Calculated properties

- wurtzite GaN in P63mc, P on N's site next to a vacancy of N, charge 0, spin 1/2, about Cs symmetry, nucleus: Ga with 4 N at 1.93 to 1.94 Å, 6.19 Å from the atom with the most spin: HSE06 (remark: the isotropic part lacks core polarization) isotropic hyperfine parameter a(⁶⁹Ga) 58.0 MHz, axial hyperfine coupling constant b of ⁶⁹Ga (with A∥ = a + 2b) 4.85 MHz
- self-standing TiO₂(001) film of 6 cationic layers derived from the bulk brookite structure, H₂O adsorbed on both surfaces at 1 per 50 Å² each, indexed to lattice parameters 9.2, 5.4 and 5.1 Å: r2SCAN on r2SCAN+rVV10 geometries (remark: the same calculation in r2SCAN+rVV10 missed its lab check) surface energy (mean of both faces, relative to the crystal and free H2O at 0 K) 0.73 J/m², integral adsorption energy per H₂O, starting from the uncovered film (negative for exothermic uptake) -1.296 eV
- amorphous In-Ga-Zn oxide (In:Ga:Zn = 1:1:2), O atom (bonded to 1 In, 1 Ga and 2 Zn; 2.39 Å from the defect) at an O vacancy holding one H (charge -1; as H on metal; the missing O was bonded to 1 In, 1 Ga and 2 Zn; nearest metals In at 1.7 Å, In at 2.1 Å, Zn at 2.2 Å, Ga at 2.7 Å and Zn at 3.2 Å): LAK on r2SCAN geometries (remark: such values missed their lab check; a learned potential made the glass; metals trap two of the electrons, and in HSE06 such forms are almost never as stable as charge +1; includes a lasting rearrangement of the glass) nuclear quadrupole coupling constant C_Q of ¹⁷O 3.05 MHz
- the gas-phase dissociative electron attachment e⁻ + SiH(OEt) → Si(OEt) + H⁻: CCSD(T)//ωB97X-D3(BJ) (remark: not checked against measurements) thermodynamic energy threshold E_thr at 0 K 2.46 eV
- a free-standing (110) film of 5 cation layers cut from tetragonal (P42/nmc) HfO2, indexed on a 3.6 × 3.6 × 5.2 Å cell, bare, held to its symmetry: r2SCAN+rVV10 (remark: not checked against measurements; keeps its phase only while its symmetry is held; the k-mesh can miss a band edge) E_vac − E_CBM(bulk) averaged over both faces 3.11 eV
- amorphous SiO₂ surface bearing 4.1 OH groups per nm², octylphosphonic acid adsorbed, 2.90 nm² supercell: transition-state theory on r2SCAN+rVV10 (remark: not checked against measurements; one patch of a glass that a learned potential made; the slab has a lower form) kB T² d ln k_des/dT for molecular desorption at 250 °C 1.71 eV, log10(A_des / s⁻¹) for molecular desorption at 250 °C 21.3, log10(k_des/s⁻¹) for molecular desorption at 150 °C 0.9, log10(k_des/s⁻¹) for molecular desorption at 250 °C 4.8, log10(k_des/s⁻¹) for molecular desorption at 350 °C 7.4, log10(k_des/s⁻¹) for molecular desorption at 450 °C 9.3
- a-InGaZnO₄ model prepared by cooling at 3 K/ps, H atom (neighbours Zn at 1.70 Å (which has 4 O), Zn at 1.83 Å (5 O); nearest O at 2.48 and 2.57 Å) at interstitial H (charge 0; as H on metal; nearest metals Zn at 1.7 Å, Zn at 1.8 Å, Ga at 2.9 Å, Zn at 3.4 Å and Zn at 3.5 Å): r2SCAN (remark: a learned potential made the glass; this form is never the stable one in HSE06) ¹H Fermi contact hyperfine coupling 674 MHz, principal ¹H hyperfine coupling constant of least magnitude 672 MHz, middle eigenvalue of the ¹H hyperfine matrix (ordered by magnitude) 673 MHz, largest-magnitude principal value of the ¹H hyperfine tensor 676 MHz
- CaHg3 in P63/mmc, r2SCAN structure: HSE06 + Boltzmann transport with a constant mean free path (remark: the same calculation in r2SCAN missed its lab check; a component's sign depends on the scattering that is assumed) 295 K ordinary Hall coeff. (low field, B along a, − for electrons, + for holes) -2.49 ×10⁻¹⁰ m³/C, 295 K low-field ordinary Hall coefficient (B along c, electrons negative, holes positive) 0.518 ×10⁻¹⁰ m³/C, directionally averaged low-field Hall coefficient R0 at T = 295 K -1.49 ×10⁻¹⁰ m³/C
- gas-phase dissociation BEtCl⁺ → BEt⁺ (rearranged) + Cl: ωB97M-V//ωB97X-D3(BJ) (remark: not checked against measurements) ΔE of dissociation at 0 K 6.12 eV
- polar Pca2₁ HfO₂ containing Mg on 3.12% of cation sites together with compensating O-site vacancies on 1.56% of O sites, epitaxially strained to the (111) plane of the polar phase at +3% biaxial strain, in its own lowest-energy orientation, single Hf₃₁MgO₆₃ SQS: HSE06 on r2SCAN+rVV10 geometries (remark: not checked against measurements) energy of the highest filled state with respect to the polar Pca2_1 film's, with the anions as the alignment reference 0.00 eV, conduction-band offset relative to the polar Pca21 film (anion-aligned) 0.00 eV
- the aqueous cleavage of the Si-Si bond of Si(OH)3-SiH3 (a cluster model of silicon) by water, 3 further explicit waters, in pure water, associative path: LC-ωPBE-D3(BJ)/SMD//B3LYP-D4 (remark: this method missed its lab check) Gibbs free energy change from the separated reactants to the product complex at 25 °C -89.6 kJ mol⁻¹
- non-crystalline In₂O₃, In atom (bonded to 6 O at 2.06 to 2.45 Å), pristine structure from quench run 2: LAK on r2SCAN geometries (remark: such values missed their lab check, which had only other elements; a learned potential made the glass) indium-115 quadrupolar coupling C_Q -270 MHz
- RuAl in #221, point defect Pᵢ: r2SCAN + defect scattering theory (remark: not checked against measurements; a host atom left its site as it relaxed) residual resistivity increase per at.% of defects, dilute limit 4.07 μΩ cm per at.%
- clean Co(0001), ordered monolayer of the phosphonic acid C11H25O3P (R-PO(OH)2 → RPO3H* + ½ H2, R = undecyl), 4.76 molecules/nm², 1 per cell: rev-vdW-DF2 (remark: this kind of calculation missed its lab check; such tilts were far too large) cant angle of the chains from the surface normal 23 °
- substitutional N at the O site in an amorphous SiO₂ stack between TaN(001) electrodes with 4.0 extra O/nm², 2.3 Å from the outermost atomic plane of the electrode at interface 1, coordinated by 1 Si and 1 Ta, 8.0×10¹³ cm⁻²: HSE06 (remark: one site in one model; only its sign was checked against measurements) electron barrier shift (positive for an increase in effective work function) -0.03 eV
- gaseous SiH(NMe2), name: (dimethylamido)hydridosilicon: ωB97X-D3(BJ) Si(center)–H(ligand) distance 1.527 Å, silicon–nitrogen distance 1.707 Å, H-Si-N bond angle 95 °